Calculated properties

r²SCAN+rVV10 gives the reaction Zr* + 4 F* + 2 THF(g) → ZrF4(THF)2(g) at the added Zr atom (originally bonded to 6 F) on β-ZrF4(100) with one added ZrF4 unit (1.54 nm² cell) (remark: not checked against measurements) an energy of the overall reaction per atom removed of 0.07 eV. PW6B95-D3(BJ)//ωB97X-D3(BJ) gives the gas-phase reaction of SnCl4 with HN(CH3)2 to form Sn(N(CH3)2)Cl3 by proton transfer and HCl elimination (remark: the same calculation in ωB97M-V missed its lab check on activation energies; the saddle lies below the separated products) an enthalpy barrier at 298 K with respect to the free reactants on the singlet potential energy surface of 40.7 kJ/mol. G0W0@ωB97X-D3(BJ)//ωB97X-D3(BJ) predicts that gaseous SiEt(OMe) (name: ethyl(methoxo)silicon) has a negative of the energy of occupied level 1 relative to vacuum, counted from the highest, degenerate levels grouped of 8.4 eV, a negative of the energy of occupied level 2 relative to vacuum, counted from the highest, degenerate levels grouped of 11.5 eV, a negative of the energy of occupied level 3 relative to vacuum, counted from the highest, degenerate levels grouped of 11.6 eV, a negative of the energy of occupied level 4 relative to vacuum, counted from the highest, degenerate levels grouped of 12.5 eV, a negative of the energy of occupied level 5 relative to vacuum, counted from the highest, degenerate levels grouped of 12.6 eV and a negative of the energy of occupied level 6 relative to vacuum, counted from the highest, degenerate levels grouped of 13.5 eV. r²SCAN ΔSCF on r²SCAN+rVV10 geometries predicts that a Cl atom (bonded to Ta; Cl-Ta 2.32 Å) of intact adsorbed TaCl5 on bare monoclinic ZrO2(-111) (coverage 0.75 per nm²) (remark: not checked against measurements) has a ΔBE Cl 2p3/2 vs. gaseous TaCl5 reference averaged over 5 Cl atoms bonded to Ta of -2.35 eV, an initial-state Cl 2p3/2 core-level shift vs. Cl bonded to Ta in gas-phase TaCl5, averaged over 5 such atoms of -1.27 eV and a final-state (screening) contribution to the Cl 2p3/2 binding-energy shift relative to Cl bonded to Ta in gaseous TaCl5, averaged over 5 such atoms of -1.08 eV. r²SCAN+rVV10 predicts that a shorted FeCAP made of (001)-oriented Pca21 ZrO2 and W(110) electrodes (8 cation planes thick, bcc W strained to fit the film, abrupt single-domain model, polarization counted from cubic fluorite, with 1/2 O removed and 1/2 F added for each outermost cation at its top interface, polarized away from the top interface, planes counted from the interface that the polarization points away from) (remark: not checked against measurements) has a local density of states at the Fermi energy in cation plane 1 of 0.089 per eV per cation, a local density of states at the Fermi energy in cation plane 2 of 0.0037 per eV per cation, a local density of states at the Fermi energy in cation plane 3 of 0.00022 per eV per cation, a local density of states at the Fermi energy in cation plane 4 of 2.1e-05 per eV per cation, a local density of states at the Fermi energy in cation plane 5 of 4.9e-05 per eV per cation and a local density of states at the Fermi energy in cation plane 6 of 0.00057 per eV per cation. G0W0@ωB97X-D3(BJ)//ωB97X-D3(BJ) gives gaseous Al(NEtMe2) (name: (ethyldimethylamine)aluminium) (remark: not checked against measurements) a negative of the energy of occupied level 19 relative to vacuum, counted from the highest, degenerate levels grouped of 24.9 eV and a negative of the energy of occupied level 20 relative to vacuum, counted from the highest, degenerate levels grouped of 29.5 eV. rev-vdW-DF2 gives the band of the O-H stretch of hydrogen-bonded OH bonded to Si (the higher in wavenumber of 2 such; one mode per cell) at the reacting site before the step In-O-H* + HfCl4 → In-O-HfCl3* + HCl (earlier: InMe3 binds at O-H and loses Me as CH4, then H2O replaces the grafted group's Me with OH, releasing CH4 (twice)) on α-cristobalite SiO2(101) surface with 4.9 single silanol groups per nm² (cell covering 1.6 square nanometres) a mean bond distance of the stretching bonds of 0.993 Å. LAK on r²SCAN geometries predicts that an O atom (bonded to 3 Ga at 1.82 to 2.13 Å) in amorphous Ga2O3 (a-Ga2O3) (non-defective cell, melt-quench realization 8) (remark: such values missed their lab check; a learned potential made the glass) has a ¹⁷O quadrupole coupling constant (C_Q) of 5.87 MHz. r²SCAN with a full core hole predicts that the mean spectrum of 8 random O atoms in amorphous In-Ga-Zn oxide (In:Ga:Zn = 1:2:1) (defect-free, quenched sample 7, 1 eV broadening, energy scale calibrated to ZnO's measured peak) (remark: such values missed their lab check; a learned potential made the glass) has an oxygen K-edge photoabsorption onset (defined by σ reaching 0.25 Mb) of 532.30 eV, a center of mass of the O K-edge XAS spectrum between 528 and 548 eV of 538.64 eV, a position of the 1st of 2 absorption peaks at the O K edge of 534.3 eV and an O K-edge NEXAFS peak energy (2nd peak out of 2) of 537.6 eV. PBE0-D3(BJ)/SMD//B3LYP-D4 gives the reaction of aqueous HF2⁻ with Si(SiH3)3-Cl (a cluster model of Si after halogen etching) that breaks the Si-Cl bond (plus 4 explicit H2O, etchant conc. 1 M, proceeding associatively) (remark: this method missed its lab check; the change with temperature is unreliable; rough, as its top isn't a saddle) a log10 of the Eyring rate constant per bond (s⁻¹) at 80 °C and 1 M etchant of 7.0. harmonic transition-state theory on r²SCAN+rVV10//rev-vdW-DF2 predicts that CH3C(CH3)O* → CH3C(CH2)O* + H* on W(110) (remark: the same calculation in rev-vdW-DF2 missed its lab check on barriers) has a base-10 logarithm of the forward reaction rate constant in s⁻¹ at 200 °C of 9.5, a base-10 logarithm of the forward reaction rate constant in s⁻¹ at 300 °C of 10.1, a base-10 logarithm of the forward reaction rate constant in s⁻¹ at 400 °C of 10.5, a log10 of the backward rate constant in site⁻¹ s⁻¹ at 300 °C and unit coverages of 1.9 and a log10 of the reactive sticking probability at 300 °C of 0.0. HSE06 + transition-state theory with r²SCAN prefactors predicts that interstitial hydrogen in amorphous SnO2 (independent structural model 1 with 156 atoms) (remark: a learned potential made the glass; the activation energy is too high, to judge by measurements on In-Ga-Zn oxides) has a log₁₀(D / cm² s⁻¹) in charge state +1 at 100 °C of -18.2, a log₁₀(D / cm² s⁻¹) in charge state +1 at 200 °C of -14.7, a log₁₀(D / cm² s⁻¹) in charge state +1 at 300 °C of -12.4 and a log₁₀(D / cm² s⁻¹) in charge state +1 at 400 °C of -10.8.